Simulation summary

non-crystalline InGaZnO4, O atom (bonded to 2 In, 1 Ga and 1 Zn; 3.25 Å from the defect) at an O vacancy holding one H (charge +1; as H on metal; the missing O was bonded to 1 Ga and 3 Zn; nearest metals Zn at 1.8 Å, Zn at 1.9 Å, Zn at 2.6 Å, Ga at 3.0 Å and In at 3.4 Å)
functional: r2SCAN
remark: not checked against measurements; a learned potential made the glass; without the cell's charged background, about 0.2 eV higher per unit of positive charge; with the core hole its sign may differ
initial-state oxygen 1s core-electron binding energy minus its mean value in the film without defects: 0.54 eV
change in the atom's initial-state O 1s binding energy on introducing the defect: 0.03 eV

amorphous oxide with a metal composition of In:Ga:Zn = 2:1:1, O atom (bonded to 3 In and 1 Ga; to 2 In and 1 Ga without the defect; 2.76 Å from the defect) at interstitial H (charge -1; as H on metal; nearest metals In at 1.9 Å, In at 2.0 Å, Ga at 3.2 Å, Ga at 3.3 Å and In at 3.3 Å)
functional: r2SCAN
remark: not checked against measurements; a learned potential made the glass; usually not the lowest form at this charge; without the cell's charged background, about 0.2 eV higher per unit of positive charge; with the core hole its sign may differ
initial-state oxygen 1s core-electron binding energy minus its mean value in the film without defects: 0.24 eV
change in the atom's initial-state O 1s binding energy on introducing the defect: -0.05 eV

amorphous gallium zinc oxide with an atomic Ga:Zn ratio of 5:1, O atom (bonded to 3 Ga; 3.40 Å from the defect) at an O vacancy (charge 0; the missing O was bonded to 2 Ga and 1 Zn; nearest metals Ga at 1.6 Å, Ga at 1.8 Å, Zn at 2.5 Å, Ga at 3.0 Å and Ga at 3.3 Å)
functional: r2SCAN
remark: not checked against measurements; a learned potential made the glass; with the core hole its sign may differ
initial-state oxygen 1s core-electron binding energy minus its mean value in the film without defects: 0.43 eV
change in the atom's initial-state O 1s binding energy on introducing the defect: 0.00 eV

amorphous oxide with a metal composition of In:Ga:Zn = 5:1:3, O atom (bonded to 2 In, 1 Ga and 1 Zn; 3.53 Å from the defect) at an O vacancy (charge +2; the missing O was bonded to 4 In; nearest metals In at 2.1 Å, In at 2.4 Å, In at 2.5 Å, In at 2.6 Å and Zn at 3.7 Å)
functional: r2SCAN
remark: not checked against measurements; a learned potential made the glass; without the cell's charged background, about 0.2 eV higher per unit of positive charge; with the core hole its sign may differ
initial-state oxygen 1s core-electron binding energy minus its mean value in the film without defects: 0.23 eV
change in the atom's initial-state O 1s binding energy on introducing the defect: 0.25 eV

amorphous In-Ga-Zn oxide (In:Ga:Zn = 2:2:1), O atom (neighbours Ga at 1.95 Å (which has 6 O), In at 2.12 Å (5 O), Zn at 2.18 Å (5 O), In at 2.27 Å (5 O); 2.4 Å from the defect) at interstitial H (charge -1; as H on metal; nearest metals Zn at 1.8 Å, In at 1.8 Å, Ga at 2.5 Å, Ga at 3.1 Å and In at 3.2 Å)
functional: r2SCAN
remark: not checked against measurements; a learned potential made the glass; usually not the lowest form at this charge; without the cell's charged background, about 0.2 eV higher per unit of positive charge; with the core hole its sign may differ
initial-state oxygen 1s core-electron binding energy minus its mean value in the film without defects: -0.39 eV
change in the atom's initial-state O 1s binding energy on introducing the defect: -0.89 eV

non-crystalline In2O3, O atom (bonded to 4 In; 3.37 Å from the defect) at interstitial H (charge +1; as a hydroxyl; nearest metals In at 2.9 Å, In at 2.9 Å, In at 2.9 Å, In at 3.1 Å and In at 3.1 Å)
functional: r2SCAN
remark: not checked against measurements; a learned potential made the glass; without the cell's charged background, about 0.2 eV higher per unit of positive charge; with the core hole its sign may differ
initial-state oxygen 1s core-electron binding energy minus its mean value in the film without defects: 0.27 eV
change in the atom's initial-state O 1s binding energy on introducing the defect: -0.04 eV

amorphous oxide with a metal composition of In:Ga:Zn = 4:2:3, O atom (bonded to 1 In, 2 Ga and 1 Zn; 2.81 Å from the defect) at an O vacancy holding two H (charge +2; as one H on metal and a hydroxyl; the missing O was bonded to 1 In, 1 Ga and 2 Zn; nearest metals Ga at 1.8 Å, Zn at 2.1 Å, In at 2.5 Å, Zn at 2.9 Å and Zn at 3.5 Å)
functional: r2SCAN
remark: not checked against measurements; a learned potential made the glass; without the cell's charged background, about 0.2 eV higher per unit of positive charge; with the core hole its sign may differ
initial-state oxygen 1s core-electron binding energy minus its mean value in the film without defects: 0.84 eV
change in the atom's initial-state O 1s binding energy on introducing the defect: 0.82 eV

amorphous In-Ga oxide (In:Ga = 2:1), O atom (bonded to 1 In and 2 Ga; 3.76 Å from the defect) at interstitial H (charge -1; as a hydroxyl; nearest metals Ga at 2.4 Å, In at 2.6 Å, In at 2.6 Å, Ga at 2.8 Å and In at 2.9 Å)
functional: r2SCAN
remark: not checked against measurements; a learned potential made the glass; metals trap two of the electrons, and in HSE06 such forms are almost never as stable as charge +1; without the cell's charged background, about 0.2 eV higher per unit of positive charge; with the core hole its sign may differ
initial-state oxygen 1s core-electron binding energy minus its mean value in the film without defects: 0.21 eV
change in the atom's initial-state O 1s binding energy on introducing the defect: 0.42 eV

amorphous oxide with a metal composition of In:Ga:Zn = 1:1:4, O atom (bonded to 1 In, 1 Ga and 1 Zn; 3.40 Å from the defect) at an O vacancy (charge +2; the missing O was bonded to 2 Ga and 1 Zn; nearest metals Zn at 2.6 Å, Ga at 3.0 Å, Zn at 3.1 Å, Ga at 3.1 Å and In at 3.1 Å)
functional: r2SCAN
remark: not checked against measurements; a learned potential made the glass; includes a lasting rearrangement of the glass; without the cell's charged background, about 0.2 eV higher per unit of positive charge; with the core hole its sign may differ
initial-state oxygen 1s core-electron binding energy minus its mean value in the film without defects: -0.08 eV
change in the atom's initial-state O 1s binding energy on introducing the defect: 0.13 eV

amorphous Ga-Zn oxide (Ga:Zn = 1:5), O atom (bonded to 1 Ga and 3 Zn; 3.15 Å from the defect) at interstitial H (charge +1; as a hydroxyl; nearest metals Ga at 2.3 Å, Zn at 2.6 Å, Ga at 2.7 Å, Zn at 2.9 Å and Zn at 3.1 Å)
functional: r2SCAN
remark: not checked against measurements; a learned potential made the glass; without the cell's charged background, about 0.2 eV higher per unit of positive charge; with the core hole its sign may differ
initial-state oxygen 1s core-electron binding energy minus its mean value in the film without defects: 0.56 eV
change in the atom's initial-state O 1s binding energy on introducing the defect: -0.01 eV

non-crystalline Ga2O3, O atom (neighbours Ga at 1.92 Å (which has 5 O), Ga at 1.94 Å (6 O), Ga at 1.96 Å (5 O); 3.09 Å from the defect) at an O vacancy holding one H (charge +1; as H on metal; the missing O was bonded to 3 Ga; nearest metals Ga at 1.7 Å, Ga at 1.8 Å, Ga at 2.4 Å, Ga at 3.0 Å and Ga at 3.1 Å)
functional: r2SCAN
remark: not checked against measurements; a learned potential made the glass; includes a lasting rearrangement of the glass; without the cell's charged background, about 0.2 eV higher per unit of positive charge; with the core hole its sign may differ
initial-state oxygen 1s core-electron binding energy minus its mean value in the film without defects: -0.89 eV
change in the atom's initial-state O 1s binding energy on introducing the defect: -1.02 eV

amorphous oxide with a metal composition of In:Ga:Zn = 3:1:2, O atom (bonded to 2 In and 2 Zn; 2.98 Å from the defect) at interstitial H (charge -1; as H on metal; nearest metals In at 1.8 Å, In at 2.0 Å, In at 2.8 Å, In at 3.0 Å and In at 3.4 Å)
functional: r2SCAN
remark: not checked against measurements; a learned potential made the glass; usually not the lowest form at this charge; includes a lasting rearrangement of the glass; without the cell's charged background, about 0.2 eV higher per unit of positive charge; with the core hole its sign may differ
initial-state oxygen 1s core-electron binding energy minus its mean value in the film without defects: 0.14 eV
change in the atom's initial-state O 1s binding energy on introducing the defect: 0.07 eV